According to r2SCAN meta-GGA, Pa5Si3 (space group No. 193) has a transport spin polarisation Pt (negative for minority spin) of -5 %, a lowest Drude plasma frequency in any crystal direction of 1.86 eV, a maximum plasma frequency over all directions of 3.11 eV, a bulk resistivity times mean free path, ρ0λ of 19.4 10⁻¹⁶ Ω m², a ρ0λ along the optimal transport axis of 11.9 10⁻¹⁶ Ω m² and a resistivity scaling figure of merit ρ0 × λ (worst axis) of 28.3 10⁻¹⁶ Ω m². According to HSE06 hybrid DFT, normal spinel Mg2SnO4 (space group Fd-3m) has a theoretical bandgap energy of 3.77 eV. According to r2SCAN+U, Li3CrO3F (space group Pmmm) has a calculated density of 3.62 g/cm³, a formation energy with respect to competing phases of 53 meV atom⁻¹ and a density of states at the Fermi energy of 0.22 per eV per atom. According to r2SCAN meta-GGA, BMgNaO3 (space group No. 15) has a theoretical minimum direct band gap of 4.59 eV.